Simulation summary

transition-state theory on optB88-vdW//r2SCAN+rVV10 run on OH-terminated amorphous HfO2 (6.7 OH nm⁻²), reaction acetone → acetone* (bound by its C and its O), 1.19 nm² periodic slab, gas held at 10 Pa (remark: r2SCAN+rVV10 missed its lab check on sticking probabilities; one patch of a glass that a learned potential made; with estimated vibrations) finished: log k (base 10, k in s⁻¹) for the surface reaction from the adsorbed state at 250 °C = 6.1
transition-state theory on r2SCAN+rVV10 run on clean (100) surface of TiN, reaction [C6H3N3]H* + RuO4 → [C6H3N3]ORuO2(OH)* at a full inhibitor layer of benzotriazole (bound by benzotriazole → C6H4N3* + ½ H2; 5.0 per nm²), 1.78 nm² periodic slab, gas held at 10 Pa (remark: not checked against measurements; from a constrained structure, not a true saddle; the adsorbed precursor is ionized, so this holds only at about one per cell; the true top may be higher; with estimated vibrations) finished: log10 A (s⁻¹), reaction from the adsorbed state, 250 °C = 10.8
transition-state theory on r2SCAN+rVV10 run on amorphous SiO2 with 4.1 OH per nm², reaction O-H* + Mo(NMe2)4 → O-Mo(NMe2)3* + HNMe2 (Mo(NMe2)4 = tetrakis(dimethylamido)molybdenum) at a full inhibitor layer of bis(dimethylamino)dimethylsilane (bound by SiMe2(NMe2)2 + H* → SiC4H12N* + C2H7N; 2.1 per nm²), less one molecule per cell,, 1.45 nm² cell, gas at 10 Pa (remark: not checked against measurements; one patch of a glass that a learned potential made; the reference layer relaxed to a lower form; the slab has a lower form; with estimated vibrations) finished: Arrhenius activation energy referenced to the adsorbed state at 250 °C = 0.35 eV, log10 A (s⁻¹), reaction from the adsorbed state, 250 °C = 11.1, log k (base 10, k in s⁻¹) for the surface reaction from the adsorbed state at 250 °C = 7.7, log10 of the back-reaction rate constant in s⁻¹ at 250 °C = 7.9, log10 of the probability of reaction per gas-surface collision at 250 °C = -5.4